Relaxed structures from a DFT study of these cases:
- a 2-atom Co cluster on α-cristobalite SiO2(101) with 2.4 OSiMe3 and 2.4 OH per nm²
- a single Co adatom on α-cristobalite SiO2(101) with 2.4 OSiMe3 and 2.4 OH per nm²
- a 3-atom Co cluster on α-cristobalite SiO2(101) with 2.4 OSiMe3 and 2.4 OH per nm²
- a 4-atom Co cluster on α-cristobalite SiO2(101) with 2.4 OSiMe3 and 2.4 OH per nm²
- a 5-atom Co cluster on α-cristobalite SiO2(101) with 2.4 OSiMe3 and 2.4 OH per nm²
- a 6-atom Co cluster on α-cristobalite SiO2(101) with 2.4 OSiMe3 and 2.4 OH per nm²

They can include metastable forms and reference structures, such as a clean host or a free molecule. Learned potentials proposed many of the starting structures, and made any amorphous part.

A slab (C12Co5H48O64Si36, net moment 9 μB), relaxed in r2SCAN+rVV10 with the first 40 atoms held:
165
Lattice="12.8567 0 0 -2.0524 12.6918 0 0 0 30.6" pbc="T T F"
H 7.08 2.814 2
H 3.353 5.987 2
H -0.375 9.16 2
H 8.755 12.333 2
H 1.73 0.184 2.474
H 10.859 3.357 2.474
H 7.132 6.53 2.474
H 3.405 9.703 2.474
O 5.86 1.102 3.332
O 2.133 4.275 3.332
O 11.262 7.448 3.332
O 7.535 10.621 3.332
Si 6.589 2.542 3.355
Si 2.862 5.715 3.355
Si -0.866 8.888 3.355
Si 8.264 12.061 3.355
Si 2.254 0.294 3.843
O 9.266 0.518 3.774
Si 11.383 3.467 3.843
O 5.539 3.691 3.774
Si 7.656 6.64 3.843
O 1.812 6.864 3.774
Si 3.929 9.813 3.843
O 10.942 10.037 3.774
O 0 2.816 3.898
O 9.129 5.989 3.898
O 5.402 9.162 3.898
O 1.675 12.335 3.898
Si 5.232 0.017 4.345
O 2.383 1.84 4.29
Si 1.505 3.19 4.345
O 11.512 5.013 4.29
Si 10.634 6.363 4.345
O 7.785 8.186 4.29
Si 6.907 9.536 4.345
O 4.058 11.358 4.29
O 7.806 2.577 4.414
O 4.078 5.75 4.414
O 0.351 8.923 4.414
O 9.48 12.096 4.414
Si 9.103 1.726 4.84
Si 1.651 8.071 4.831
O 10.41 2.673 4.868
Si 5.373 4.888 4.86
O 6.682 5.839 4.867
O 2.958 9.017 4.865
Si 10.779 11.238 4.854
O -0.771 12.187 4.863
O 5.293 0.636 5.835
O 1.515 3.831 5.833
O 10.701 6.94 5.849
O 6.943 10.144 5.844
O 8.861 1.185 6.341
O 1.416 7.487 6.306
O 5.163 4.309 6.357
O 10.577 10.664 6.351
O 0.314 1.969 7.186
O 1.957 11.516 7.217
Si 4.731 0.272 7.303
Si 0.983 3.438 7.312
O 9.364 5.168 7.295
Si 10.134 6.603 7.314
O 5.734 8.298 7.266
Si 6.414 9.764 7.32
O 3.66 1.385 7.747
O 9.068 7.749 7.696
O 10.98 0.634 7.814
Si 9.49 1.228 7.821
O -0.103 4.528 7.825
O 3.528 6.946 7.791
Si 2.05 7.587 7.78
O 5.318 10.852 7.795
O 7.208 3.747 7.935
Si 5.707 4.369 7.882
O -0.195 10.15 7.908
Si -1.684 10.77 7.855
Si 12.489 1.012 8.314
Si 8.708 4.139 8.348
Si 5.014 7.294 8.321
O 2.174 9.114 8.303
Si 1.333 10.495 8.312
O 5.939 0.265 8.381
O 9.578 2.766 8.413
O 2.202 3.471 8.365
O 5.833 5.902 8.402
O 11.305 6.596 8.42
O 7.628 9.815 8.386
O -1.605 12.299 8.372
O 1.078 6.751 8.739
O 8.543 0.354 8.783
Si -0.21 5.781 8.845
Si 8.921 8.932 8.79
O 10.219 9.891 8.826
Si 5.181 12.096 8.82
Si 3.44 2.553 8.856
O 4.761 3.509 8.862
O 12.435 1.796 9.697
O 8.725 4.883 9.84
O 5.017 7.937 9.81
O 1.496 11.095 9.808
H 8.565 5.842 9.851
H 4.682 8.833 9.927
H 1.145 11.967 10.02
O 8.707 8.201 10.208
O 3.155 1.87 10.269
O 5.03 11.512 10.316
O -0.288 5.371 10.397
Co 10.672 2.329 10.514
H 2.74 6.673 10.904
H 0.669 8.525 10.916
H 6.889 1.833 11.15
H -1.025 8.106 11.137
H 5.235 1.219 11.165
H 2.527 4.952 11.235
Co -0.023 2.011 11.554
Co 9.296 3.959 11.567
C 2.282 5.956 11.587
C -0.025 7.979 11.56
C 6.188 1.181 11.694
Si 2.247 1.778 11.721
Si 0.435 6.169 11.677
H 9.233 10.865 11.707
H 9.362 0.015 11.815
Si 8.662 8.465 11.848
H 6.428 9.481 11.779
H -0.032 11.935 11.814
Si 4.839 12.163 11.831
H 10.69 9.906 11.942
H 10.211 6.547 11.968
Co 9.282 1.768 12.2
H 6.31 7.77 12.155
C 9.644 9.999 12.237
H 2.922 10.685 12.241
C 2.572 0.02 12.348
H 1.582 12.454 12.342
H 3.978 3.473 12.373
C 6.888 8.674 12.353
H -0.014 8.464 12.54
H 2.747 6.08 12.569
H 8.601 6.108 12.582
C 9.367 6.896 12.571
C 6.55 12.37 12.592
H 6.038 1.624 12.683
Co 11.067 2.966 12.775
C 3.824 10.95 12.798
C 3.246 2.87 12.915
H 7.001 11.44 12.945
H 4.39 10.033 12.98
H 11.567 5.107 13.109
H 9.383 3.376 13.168
C -0.234 5.399 13.241
H 9.615 10.226 13.306
H 6.802 8.913 13.417
H 0.185 12.676 13.39
H 8.573 0.336 13.486
C -0.107 1.979 13.502
H 2.623 3.554 13.493
H 0.346 4.514 13.501
H -0.078 0.887 13.646
H 3.796 2.245 13.625
H 9.717 6.999 13.6
H 3.517 11.354 13.766
H 0.716 2.41 14.079
H -0.194 6.09 14.087
H 11.824 2.258 14.162

A slab (C12Co5H48O64Si36, net moment 9 μB), relaxed in r2SCAN+rVV10 with the first 40 atoms held:
165
Lattice="12.8567 0 0 -2.0524 12.6918 0 0 0 30.6" pbc="T T F"
H 7.08 2.814 2
H 3.353 5.987 2
H -0.375 9.16 2
H 8.755 12.333 2
H 1.73 0.184 2.474
H 10.859 3.357 2.474
H 7.132 6.53 2.474
H 3.405 9.703 2.474
O 5.86 1.102 3.332
O 2.133 4.275 3.332
O 11.262 7.448 3.332
O 7.535 10.621 3.332
Si 6.589 2.542 3.355
Si 2.862 5.715 3.355
Si -0.866 8.888 3.355
Si 8.264 12.061 3.355
Si 2.254 0.294 3.843
O 9.266 0.518 3.774
Si 11.383 3.467 3.843
O 5.539 3.691 3.774
Si 7.656 6.64 3.843
O 1.812 6.864 3.774
Si 3.929 9.813 3.843
O 10.942 10.037 3.774
O 0 2.816 3.898
O 9.129 5.989 3.898
O 5.402 9.162 3.898
O 1.675 12.335 3.898
Si 5.232 0.017 4.345
O 2.383 1.84 4.29
Si 1.505 3.19 4.345
O 11.512 5.013 4.29
Si 10.634 6.363 4.345
O 7.785 8.186 4.29
Si 6.907 9.536 4.345
O 4.058 11.358 4.29
O 7.806 2.577 4.414
O 4.078 5.75 4.414
O 0.351 8.923 4.414
O 9.48 12.096 4.414
Si 9.106 1.713 4.847
Si 5.373 4.894 4.843
Si 1.649 8.072 4.832
O 10.402 2.681 4.867
O 6.684 5.84 4.867
O 2.959 9.015 4.865
Si 10.774 11.236 4.852
O -0.772 12.184 4.864
O 5.295 0.626 5.846
O 1.531 3.838 5.835
O 10.658 6.962 5.85
O 6.976 10.158 5.836
O 8.94 1.062 6.312
O 5.132 4.311 6.327
O 1.41 7.501 6.315
O 10.548 10.642 6.336
O 0.4 1.942 7.177
O 5.929 8.223 7.238
O 2.05 11.415 7.174
Si 4.801 0.175 7.317
Si 1.081 3.398 7.329
Si 6.523 9.725 7.321
O 9.521 5.173 7.403
Si 10.234 6.623 7.368
O 3.64 6.991 7.61
O 7.308 3.777 7.697
Si 2.143 7.566 7.745
O -0.159 10.063 7.743
O 11.089 0.575 7.841
Si 9.583 1.141 7.795
Si 5.801 4.343 7.792
Si -1.635 10.724 7.805
O 5.372 10.73 7.844
O 3.705 1.225 7.866
O 9.18 7.711 7.908
O 0.012 4.444 7.956
Si 5.101 7.263 8.243
Si 1.331 10.435 8.248
Si 12.603 0.955 8.293
O 9.629 2.689 8.251
O 2.357 3.41 8.323
Si 8.786 4.044 8.278
O 11.527 6.648 8.335
O -1.468 12.253 8.301
O 6.024 0.161 8.375
O 5.866 5.847 8.397
O 2.193 9.068 8.352
O 7.739 9.825 8.37
O 1.301 6.627 8.737
O 8.624 0.268 8.757
Si 3.595 2.51 8.838
O 4.947 3.4 8.776
Si -0.068 5.783 8.849
Si 5.27 12.003 8.839
Si 8.998 8.97 8.915
O 10.317 9.901 8.857
O -0.076 1.752 9.686
O 4.999 7.901 9.727
O 1.322 11.121 9.719
H 4.738 8.822 9.831
H 0.807 11.928 9.828
O 8.693 4.455 9.874
H 8.358 5.325 10.123
H -0.13 8.586 10.123
O 3.394 2.01 10.353
O 8.736 8.428 10.396
O 5.136 11.456 10.351
H 12.321 1.31 10.5
O -0.207 5.505 10.452
H 5.941 1.518 10.765
H 11.195 8.23 10.906
H 2.478 7.179 11.001
H 1.406 4.075 11.086
C -0.585 8.276 11.066
H 7.6 1.88 11.21
Co 12.022 3.492 11.237
Co 9.784 3.231 11.281
H 4.272 4.902 11.26
Co 9.11 12.332 11.336
Co 9.087 0.86 11.481
C 6.678 1.296 11.541
Si 0.126 6.669 11.66
Si 3.252 2.724 11.848
H 5.518 3.769 11.776
H -0.381 9.069 11.791
H 6.223 9.419 11.766
H 2.424 11.377 11.758
Si 4.795 12.149 11.835
C 1.953 6.913 11.919
H 5.924 7.689 11.9
H 0.789 2.628 12.006
C 1.547 3.445 11.966
C 4.5 4.108 11.977
H 9.614 6.004 11.953
Si 8.348 8.186 11.989
H 7.854 5.753 12.061
Co 11.059 1.654 12.296
C 6.541 8.506 12.273
H 2.451 6.053 12.363
C 8.685 6.39 12.385
H 3.531 10.169 12.402
C 3.282 11.237 12.415
H 6.386 1.8 12.463
H 2.068 7.751 12.615
H 9.133 10.364 12.844
H 1.435 4.05 12.867
H 2.74 0.606 12.976
H 4.483 4.553 12.976
H 10.435 9.174 12.95
H 11.688 5.077 13.094
C 9.361 9.31 13.067
H 7.028 12.543 13.105
H 4.439 1.013 13.232
C 3.437 1.429 13.161
C -0.672 6.049 13.228
C 6.072 11.966 13.183
H 6.349 8.622 13.343
H 6.366 10.933 13.357
H 3.002 11.495 13.437
H 8.761 6.25 13.467
H 11.423 6.748 13.583
H 0.067 5.933 14.024
H 3.18 1.861 14.132
H 9.108 9.141 14.118
H 5.585 12.344 14.09

A slab (C12Co5H48O64Si36, net moment 9 μB), relaxed in PBEsol with the first 40 atoms held:
165
Lattice="12.8567 0 0 -2.0524 12.6918 0 0 0 30.6" pbc="T T F"
H 7.08 2.814 2
H 3.353 5.987 2
H -0.375 9.16 2
H 8.755 12.333 2
H 1.73 0.184 2.474
H 10.859 3.357 2.474
H 7.132 6.53 2.474
H 3.405 9.703 2.474
O 5.86 1.102 3.332
O 2.133 4.275 3.332
O 11.262 7.448 3.332
O 7.535 10.621 3.332
Si 6.589 2.542 3.355
Si 2.862 5.715 3.355
Si -0.866 8.888 3.355
Si 8.264 12.061 3.355
Si 2.254 0.294 3.843
O 9.266 0.518 3.774
Si 11.383 3.467 3.843
O 5.539 3.691 3.774
Si 7.656 6.64 3.843
O 1.812 6.864 3.774
Si 3.929 9.813 3.843
O 10.942 10.037 3.774
O 0 2.816 3.898
O 9.129 5.989 3.898
O 5.402 9.162 3.898
O 1.675 12.335 3.898
Si 5.232 0.017 4.345
O 2.383 1.84 4.29
Si 1.505 3.19 4.345
O 11.512 5.013 4.29
Si 10.634 6.363 4.345
O 7.785 8.186 4.29
Si 6.907 9.536 4.345
O 4.058 11.358 4.29
O 7.806 2.577 4.414
O 4.078 5.75 4.414
O 0.351 8.923 4.414
O 9.48 12.096 4.414
Si 1.651 8.069 4.848
Si 9.111 1.718 4.853
O 10.411 2.685 4.882
Si 5.373 4.891 4.856
O 6.689 5.838 4.884
O 2.965 9.015 4.883
Si 10.778 11.235 4.861
O -0.766 12.186 4.88
O 1.538 3.839 5.846
O 5.296 0.616 5.863
O 10.667 6.947 5.865
O 6.951 10.15 5.854
O 8.939 1.1 6.334
O 5.115 4.309 6.348
O 1.415 7.495 6.343
O 10.559 10.624 6.346
O 0.503 1.887 7.192
O 2.117 11.381 7.227
O 5.96 8.173 7.261
Si 4.857 0.154 7.358
Si 1.133 3.368 7.352
O 9.576 5.102 7.418
Si 10.259 6.571 7.386
Si 6.536 9.688 7.351
O 3.651 6.96 7.643
O 7.322 3.754 7.657
O -0.116 10.043 7.746
O 11.135 0.598 7.795
Si 9.612 1.134 7.813
Si 5.813 4.322 7.809
Si 2.151 7.542 7.783
Si -1.603 10.691 7.815
O 3.75 1.179 7.953
O 0.04 4.388 8.008
O 9.18 7.631 7.951
O 5.368 10.64 7.955
Si 12.644 0.934 8.308
O 2.425 3.413 8.332
Si 8.774 4.023 8.31
Si 5.115 7.237 8.286
Si 1.365 10.417 8.3
O -1.451 12.212 8.345
O 6.11 0.157 8.393
O 9.599 2.653 8.385
O 5.882 5.816 8.449
O 11.555 6.612 8.359
O 2.21 9.034 8.424
O 7.786 9.796 8.373
O 8.734 0.145 8.728
O 5.001 3.366 8.827
O 1.321 6.589 8.793
Si 3.631 2.491 8.903
Si -0.05 5.735 8.892
Si 9.03 8.921 8.934
O 10.368 9.835 8.868
Si 5.333 11.969 8.901
O -0.056 1.719 9.705
O 5.012 7.88 9.777
H 4.786 8.826 9.847
O 1.339 11.089 9.786
O 8.559 4.555 9.877
H 0.899 11.955 9.859
H 8.391 5.507 10.013
H -0.007 8.591 10.187
O 3.392 2.017 10.425
O 8.777 8.393 10.428
O 5.21 11.501 10.442
H 12.111 1.56 10.45
O -0.229 5.483 10.521
H 6.04 1.582 10.762
H 2.57 7.017 11.039
H 11.291 8.264 10.973
C -0.478 8.286 11.133
Co 10.594 0.223 11.231
H 7.588 2.134 11.318
H 1.177 3.899 11.352
Co 11.465 3.993 11.4
H 4.216 4.851 11.444
Co 9.404 3.509 11.459
C 6.694 1.408 11.631
Si 0.189 6.664 11.727
H 6.395 9.79 11.786
H 2.668 11.27 11.827
H 5.926 8.073 11.874
H -0.251 9.076 11.869
Si 4.959 12.277 11.92
Co 8.85 1.24 11.98
Si 3.203 2.639 11.969
C 2.026 6.777 11.964
H 0.752 2.356 12.132
H 5.447 3.73 12.056
Si 8.381 8.345 12.05
C 1.449 3.216 12.171
C 4.403 4.056 12.183
H 7.72 5.967 12.2
H 9.509 6.076 12.244
Co 10.947 2.054 12.295
C 6.606 8.832 12.289
H 2.449 5.86 12.397
H 6.231 1.871 12.516
C 3.507 11.27 12.541
C 8.571 6.562 12.58
H 3.865 10.228 12.636
H 9.322 10.555 12.647
H 2.209 7.598 12.68
H 10.549 9.282 12.897
H 2.777 0.442 13.008
C 9.479 9.514 12.996
H 1.31 3.732 13.135
H 4.489 0.877 13.218
C 3.468 1.278 13.207
H 4.308 4.502 13.187
H 11.715 5.093 13.208
C -0.61 6.074 13.311
H 6.39 8.947 13.364
C 6.168 12.258 13.382
H 9.08 0.327 13.483
H 6.672 11.29 13.504
H 3.147 11.586 13.531
H 8.541 6.472 13.678
H 11.491 6.793 13.666
H 0.15 5.951 14.1
H 9.22 9.484 14.068
H 3.238 1.665 14.214
H 5.529 12.437 14.27

A slab (C12Co5H48O64Si36, net moment 9 μB), relaxed in rev-vdW-DF2 with the first 40 atoms held:
165
Lattice="12.8567 0 0 -2.0524 12.6918 0 0 0 30.6" pbc="T T F"
H 7.08 2.814 2
H 3.353 5.987 2
H -0.375 9.16 2
H 8.755 12.333 2
H 1.73 0.184 2.474
H 10.859 3.357 2.474
H 7.132 6.53 2.474
H 3.405 9.703 2.474
O 5.86 1.102 3.332
O 2.133 4.275 3.332
O 11.262 7.448 3.332
O 7.535 10.621 3.332
Si 6.589 2.542 3.355
Si 2.862 5.715 3.355
Si -0.866 8.888 3.355
Si 8.264 12.061 3.355
Si 2.254 0.294 3.843
O 9.266 0.518 3.774
Si 11.383 3.467 3.843
O 5.539 3.691 3.774
Si 7.656 6.64 3.843
O 1.812 6.864 3.774
Si 3.929 9.813 3.843
O 10.942 10.037 3.774
O 0 2.816 3.898
O 9.129 5.989 3.898
O 5.402 9.162 3.898
O 1.675 12.335 3.898
Si 5.232 0.017 4.345
O 2.383 1.84 4.29
Si 1.505 3.19 4.345
O 11.512 5.013 4.29
Si 10.634 6.363 4.345
O 7.785 8.186 4.29
Si 6.907 9.536 4.345
O 4.058 11.358 4.29
O 7.806 2.577 4.414
O 4.078 5.75 4.414
O 0.351 8.923 4.414
O 9.48 12.096 4.414
Si 9.109 1.713 4.864
O 10.412 2.683 4.893
Si 5.372 4.889 4.858
O 6.691 5.837 4.894
Si 1.65 8.067 4.852
O 2.967 9.015 4.892
Si 10.775 11.231 4.868
O -0.764 12.183 4.891
O 5.294 0.625 5.864
O 1.527 3.839 5.853
O 10.673 6.962 5.864
O 6.973 10.161 5.85
O 8.936 1.076 6.343
O 5.091 4.293 6.341
O 1.407 7.479 6.341
O 10.531 10.611 6.351
O 0.458 1.893 7.198
O 5.931 8.177 7.225
O 2.061 11.383 7.184
Si 4.81 0.156 7.346
Si 6.514 9.694 7.335
Si 1.103 3.375 7.361
O 9.557 5.102 7.379
Si 10.235 6.581 7.379
O 7.315 3.712 7.617
O 3.645 6.927 7.648
O -0.149 9.995 7.744
Si 9.59 1.119 7.837
Si 5.812 4.299 7.793
Si 2.148 7.531 7.781
Si -1.632 10.668 7.824
O 11.109 0.559 7.853
O 3.695 1.189 7.925
O 9.137 7.64 7.923
O 5.333 10.669 7.883
O 0.004 4.401 8.014
Si 12.632 0.917 8.323
Si 8.763 4.017 8.28
Si 5.122 7.22 8.265
Si 1.337 10.405 8.271
O -1.45 12.196 8.341
O 6.036 0.141 8.418
O 9.612 2.656 8.376
O 2.387 3.419 8.362
O 5.914 5.806 8.418
O 11.514 6.624 8.383
O 2.219 9.039 8.4
O 7.728 9.795 8.405
O 8.66 0.184 8.768
O 4.988 3.358 8.817
O 1.3 6.596 8.792
Si 3.609 2.491 8.9
Si -0.077 5.751 8.907
Si 8.982 8.908 8.942
O 10.321 9.83 8.883
Si 5.281 11.956 8.885
O -0.031 1.715 9.716
O 1.302 11.106 9.748
O 8.517 4.566 9.837
O 5.038 7.864 9.76
H 0.793 11.934 9.822
H 8.185 5.478 9.942
H 4.768 8.794 9.859
H -0.048 8.616 10.097
O 3.422 2.01 10.434
O 8.719 8.341 10.425
O 5.157 11.412 10.411
H 12.209 1.512 10.498
O -0.227 5.524 10.548
H 5.92 1.504 10.79
H 11.284 8.309 10.942
H 7.61 1.808 10.998
H 2.595 7.056 10.965
C -0.483 8.35 11.068
Co 11.511 3.928 11.263
H 4.313 4.938 11.285
H 1.3 3.989 11.354
C 6.714 1.298 11.526
Co 9.415 3.54 11.469
Co 10.936 0.163 11.613
Si 0.209 6.753 11.722
H 2.441 11.337 11.747
H 5.59 3.817 11.796
H -0.245 9.171 11.764
H 6.208 9.486 11.771
Co 9.046 1.198 11.864
C 2.062 6.888 11.91
Si 4.808 12.151 11.885
Si 3.333 2.735 11.95
C 4.565 4.152 12.014
H 5.901 7.752 11.996
Si 8.337 8.237 12.053
H 0.888 2.497 12.222
C 1.595 3.346 12.191
H 9.59 6.038 12.178
H 7.814 5.817 12.257
C 6.525 8.593 12.324
H 6.507 1.886 12.431
H 2.497 6.014 12.408
C 3.281 11.227 12.444
Co 10.992 2.178 12.456
H 3.552 10.156 12.465
C 8.651 6.464 12.574
H 2.249 7.762 12.558
H 9.164 10.489 12.71
H 10.46 9.284 12.888
H 4.564 4.612 13.015
C 9.383 9.447 13.017
H 3.037 0.547 13.057
H 1.492 3.913 13.13
C 3.631 1.448 13.27
H 11.815 5.283 13.319
C 6.019 12.024 13.323
H 8.961 0.023 13.363
H 4.677 1.148 13.394
C -0.547 6.271 13.368
H 6.339 8.763 13.396
H 6.436 11.017 13.447
H 2.96 11.507 13.456
H 8.703 6.386 13.671
H 11.551 7.005 13.681
H 0.23 6.23 14.146
H 9.152 9.368 14.093
H 3.279 1.849 14.233
H 5.425 12.263 14.224

A slab (C12Co5H48O64Si36, net moment 11 μB), relaxed in PBEsol with the first 40 atoms held:
165
Lattice="12.8567 0 0 -2.0524 12.6918 0 0 0 30.6" pbc="T T F"
H 7.08 2.814 2
H 3.353 5.987 2
H -0.375 9.16 2
H 8.755 12.333 2
H 1.73 0.184 2.474
H 10.859 3.357 2.474
H 7.132 6.53 2.474
H 3.405 9.703 2.474
O 5.86 1.102 3.332
O 2.133 4.275 3.332
O 11.262 7.448 3.332
O 7.535 10.621 3.332
Si 6.589 2.542 3.355
Si 2.862 5.715 3.355
Si -0.866 8.888 3.355
Si 8.264 12.061 3.355
Si 2.254 0.294 3.843
O 9.266 0.518 3.774
Si 11.383 3.467 3.843
O 5.539 3.691 3.774
Si 7.656 6.64 3.843
O 1.812 6.864 3.774
Si 3.929 9.813 3.843
O 10.942 10.037 3.774
O 0 2.816 3.898
O 9.129 5.989 3.898
O 5.402 9.162 3.898
O 1.675 12.335 3.898
Si 5.232 0.017 4.345
O 2.383 1.84 4.29
Si 1.505 3.19 4.345
O 11.512 5.013 4.29
Si 10.634 6.363 4.345
O 7.785 8.186 4.29
Si 6.907 9.536 4.345
O 4.058 11.358 4.29
O 7.806 2.577 4.414
O 4.078 5.75 4.414
O 0.351 8.923 4.414
O 9.48 12.096 4.414
Si 9.107 1.724 4.841
O 10.418 2.674 4.883
Si 5.378 4.891 4.862
O 6.687 5.846 4.881
Si 1.652 8.064 4.853
O 2.958 9.023 4.885
Si 10.782 11.236 4.867
O -0.765 12.19 4.881
O 10.66 7.004 5.838
O 5.285 0.618 5.854
O 1.566 3.808 5.85
O 6.906 10.131 5.867
O 8.871 1.13 6.322
O 1.44 7.457 6.34
O 5.167 4.306 6.359
O 10.595 10.667 6.379
O 9.422 5.176 7.24
O 0.412 1.938 7.274
Si 1.072 3.417 7.344
Si 10.147 6.624 7.329
O 2.012 11.517 7.346
Si 4.792 0.282 7.357
O 5.718 8.33 7.369
Si 6.424 9.788 7.385
O 11.051 0.595 7.728
Si 9.574 1.25 7.772
O 3.7 1.382 7.82
Si 5.807 4.396 7.85
O -0.056 4.474 7.837
Si 2.079 7.524 7.827
O 7.291 3.741 7.856
O 3.562 6.889 7.866
O 9.079 7.717 7.858
O -0.169 10.134 7.942
Si -1.675 10.745 7.894
O 5.364 10.9 7.917
Si 12.512 0.962 8.332
O 9.716 2.784 8.281
Si 8.801 4.124 8.313
O 2.192 9.063 8.342
O 6.014 0.33 8.415
O 2.282 3.486 8.421
O 5.94 5.924 8.38
O 11.398 6.628 8.355
Si 5.04 7.288 8.423
O 7.674 9.846 8.415
Si 1.358 10.44 8.355
O -1.567 12.267 8.453
O 8.65 0.43 8.801
Si -0.196 5.74 8.843
O 1.133 6.675 8.825
Si 3.563 2.597 8.89
O 4.876 3.549 8.87
Si 8.924 8.942 8.916
O 10.258 9.869 8.888
Si 5.275 12.19 8.899
O 12.445 1.612 9.822
O 8.894 4.679 9.839
H 12.154 2.537 9.907
O 5.08 7.873 9.922
O 1.509 10.96 9.931
H 8.269 5.371 10.119
H 1.196 11.854 10.166
O 3.361 1.966 10.362
O -0.412 5.205 10.356
O 8.692 8.388 10.408
H 4.317 8.159 10.513
O 5.169 11.835 10.474
H -0.225 8.28 10.623
H 7.767 2.365 10.778
H 6.617 6.202 11.041
H 10.931 7.95 11.06
H 10.078 0.943 11.238
H 6.125 1.849 11.232
H 5.994 9.544 11.335
H 1.977 6.614 11.375
C -0.885 7.86 11.401
H 8.055 11.87 11.357
C 7.182 1.826 11.54
H 3.901 4.786 11.547
Co 2.396 9.881 11.481
H 0.912 3.412 11.627
Si 7.803 0.081 11.749
C 9.673 0.087 11.799
Si -0.36 6.121 11.766
C 7.239 6.408 11.928
Si 7.967 8.121 11.884
Si 3.172 2.425 11.967
H 0.813 1.714 12.136
H 5.241 3.773 12.115
H 8.002 5.624 12.063
C 4.168 3.979 12.248
C 6.65 9.399 12.216
C 1.356 2.659 12.296
C 1.437 6.234 12.292
H -0.741 8.489 12.296
H 7.279 2.386 12.485
Co 2.712 7.963 12.489
H 7.122 10.345 12.513
H 1.901 5.288 12.599
H 10.428 5.105 12.653
H 3.34 0.066 12.81
H 10.034 0.165 12.838
H 6.555 6.342 12.792
Co 4.297 9.772 12.784
H 4.899 0.915 12.923
C 3.812 1.042 13.03
C 11.463 5.211 13.014
H 6.07 8.968 13.085
H 3.995 11.505 13.057
H 11.866 4.2 13.183
H 1.44 6.948 13.194
H 9.751 9.28 13.173
H 1.195 2.978 13.34
H 4.026 4.366 13.271
H 9.964 7.515 13.273
C 9.217 8.32 13.25
C 5.017 11.991 13.284
Co 1.934 9.884 13.6
H 5.695 11.303 13.817
H 6.763 0.049 14.031
H 11.445 5.737 13.981
H 3.608 1.264 14.091
H 8.681 8.31 14.215
Co 3.528 8.659 14.467
